| Compound | Space group | System | experiment | Method | Remark | Result |
|---|---|---|---|---|---|---|
| Au4Cu | R-3m | - | - | DFT (r2SCAN) | - | density of states within about 0.2 eV of the Fermi energy 0.274 states/eV per atom |
| Mg2Hg2ZnTe5 | Cm | - | - | PET-OMat-S (machine-learned potential) | - | volume per atom 34 Å³ per atom |
| TiTaC2 | R-3m | (11-20) face, thickness t = 6.2 Å | - | DFT (PBEsol) | - | surface energy γ 3.8 J/m2 |
| RuRh | R-3m | (11-20) face, thickness t = 4.0 Å | - | PW91 | - | density of states within about 0.2 eV of the Fermi energy 1.495 states/eV per atom |
| scheelite-type zirconium germanate | - | (0 0 1) face, thickness t = 10.5 Å | - | SevenNet-l3i5 (machine-learned potential) | - | surface energy γ 0.9 J/m2 |
| NaLiNb2O6 | R3 | nitrogen incorporated on the oxygen sublattice (NO) (3-fold site), x_N = 8.33% | - | DFT (PBE) | - | total spin magnetic moment of the cell 1 Bohr magnetons; maximum site-projected spin moment 0.826 Bohr magnetons |
| Mg3CdZn4O8 | R-3m | - | - | SevenNet-l3i5 (machine-learned potential) | - | G_VRH 55.07 GPa; E_VRH 148.2 GPa; elastic modulus C11 250.6 GPa; elastic modulus C12 125.5 GPa; elastic modulus C13 106.5 GPa; elastic modulus C33 257.6 GPa |
| SiGe | P3m1 | (11-20) face, 6.0 Å film with H-terminated surfaces | - | DFT (PBE) | - | nucleus-to-nucleus film thickness excluding hydrogen atoms 4.025 Å; d_min (non-H atoms only) 2.365 Å |
| AuCu3-type ScIn3 | - | (1 1 1) face, thickness t = 5.1 Å | - | revPBE | - | calculated electronic band gap 0.0 eV |
| MnP-type iridium monosilicide | Pnma | (0 0 1) face, thickness t = 9.4 Å | - | DFT (PBE) | doubtful: it includes the strain energy of another functional's geometry | surface energy γ 2.4 J/m2 |
| SnGe3 | P3m1 | (11-20) face, 6.3 Å film with H-terminated surfaces | - | DFT (PBE) | - | nucleus-to-nucleus film thickness excluding hydrogen atoms 4.313 Å; d_min (non-H atoms only) 2.481 Å |
| fluorite-type Al2Cu | - | (1 1 1) face, thickness t = 6.6 Å | - | MACE-MPA-0 (machine-learned potential) | - | surface energy γ 1.1 J/m2 |
| Ga2ScAs3 | Cm | - | - | DFT (PBE) | - | formation energy from the elements -0.5 eV/atom |
| C15 ScNi2 | - | - | - | DFT (PBEsol) | - | density of states within about 0.4 eV of the Fermi energy 0.794 states/eV per atom |
| Ag2GaAlSe4 | I-4 | cadmium incorporated on the gallium sublattice (CdGa), 1/4 substitution | - | DFT (LDA) | doubtful: it includes the strain energy of another functional's geometry | substitution energy E_sub 1.1 eV |
| Ge3Si3N8 | Pm | neutral Si vacancy (site 2 of 3), 28-atom cell | - | SCAN | - | total spin magnetic moment of the cell 4 Bohr magnetons; maximum site-projected spin moment 0.715 Bohr magnetons |
| HfCl4 (hafnium tetrachloride) | P2/c | - | formation enthalpy -991.6 kJ/mol | DFT (LDA) | - | formation energy from the elements -2.0 eV/atom |
| δ-AuSn | - | (11-20) face, thickness t = 4.3 Å | - | PW91 | - | density of states within about 0.2 eV of the Fermi energy 0.425 states/eV per atom |
| RuAl2 | I4/mmm | (110) surface, 8.8 Å film | - | WC | - | work function φ 4.5 eV |
| Ta2W2Se7Te | P1 | iodine incorporated on the selenium sublattice (ISe) (site 6 of 7), 1/14 substitution | - | PBE+D3(BJ) | - | substitution energy E_sub 0.1 eV |
| NaKCl2 | R-3m | - | - | PET-OMat-S (machine-learned potential) | - | volume per atom 28 Å³ per atom |
| La2SSe2 | P-6m2 | - | - | PET-MAD-S 1.6 (machine-learned potential) | - | volume per atom 35 Å³ per atom |
| beta-cesium chloride | - | neutral hydrogen at an interstitial site (H_i), Cs-rich case, periodic cell with 32 atoms | - | PET-OMat-S (machine-learned potential) | - | energy of formation 2.2 eV |
| LiInSe2 | Pna21 | (010) surface, 4.3 Å film | - | PBEsol+D3 | - | electron affinity 4.1 eV |
| W3MoO12 | P4 | neutral H interstitial, 32-atom cell, from the pure elements | - | DFT (PBE) | doubtful: it includes the strain energy of another functional's geometry | energy of formation 2.3 eV |
| HfZrS4 | P2/m | 2D sheet, 1 layer thick | - | DFT (LDA) | - | electron affinity 5.6 eV |
| Hg2PBr | R3m | (11-20) face, thickness t = 6.5 Å | - | DFT (LDA) | - | electron affinity 3.9 eV |
| gahnite (zinc aluminate) | - | neutral hydrogen at an interstitial site (H_i), 28 atoms/cell | - | DFT (PBE) | - | calculated widest band gap in the vicinity of the Fermi level 1.150 eV; calculated E_gap (HOMO-LUMO) 0.572 eV |
| Al5GaNP2As3 | Cm | - | - | DFT (LDA) | - | formation energy from the elements -0.5 eV/atom |
| LuPdIn | P-62m | - | a = 7.629, c = 3.684 Å (Fe2P type) | DFT (r2SCAN) | - | unit-cell parameter a 7.627 Å; lattice constant c 3.713 Å |
| L12 Fe3Ga | Pm-3m | (111) surface, 4.2 Å film | - | r2SCAN+rVV10 | doubtful: it includes the strain energy of another functional's geometry | surface energy γ 2.2 J/m2 |
| HfTi3Si8 | C222 | - | - | PET-OMat-S (machine-learned potential) | - | formation energy from the elements -0.5 eV/atom |